Calculated properties

compound	system	method	remark	thermochemical threshold energy at 0 K [eV]
gas-phase ion-pair formation e⁻ + Et2S2 → CH3CHSSCH2CH3⁺ + H⁻ + e⁻	parent molecule: diethyl disulfide	CCSD(T)//ωB97X-D3(BJ)	not checked against measurements	9.72
the gas-phase ion-pair formation e⁻ + TaF5(AsH3) → TaF4(AsH3)⁺ + F⁻ + e⁻	-	ωB97M-V//ωB97X-D3(BJ)	not checked against measurements	9.49
gas-phase dissociative ionization e⁻ + ZnCl(OMe) → Zn(OMe)⁺ + Cl + 2 e⁻	-	PBE0-D3(BJ)//ωB97X-D3(BJ)	not checked against measurements	12.81
the gas-phase dissociative ionization e⁻ + BCl(NMe3) → B(NMe3)⁺ + Cl + 2 e⁻	-	ωB97M-V//ωB97X-D3(BJ)	not checked against measurements	10.00
gas-phase dissociative ionization e⁻ + BCl2(NHtBu) → BCl2⁺ + NHtBu + 2 e⁻	-	r2SCAN-D4//ωB97X-D3(BJ)	not checked against measurements	12.66
the gas-phase dissociative electron attachment e⁻ + MoOClBr → MoClBr⁻ + O	-	ωB97M-V//ωB97X-D3(BJ)	not checked against measurements	4.04
gas-phase ion-pair formation e⁻ + AlMe(NMe2) → Al(NMe2)⁺ + CH3⁻ + e⁻	-	B2GP-PLYP-D3(BJ)//ωB97X-D3(BJ)	not checked against measurements	9.46
breakup of a free B(OH) molecule into atomic boron and OH⁻ on electron capture	-	PBE0-D3(BJ)//ωB97X-D3(BJ)	not checked against measurements	5.09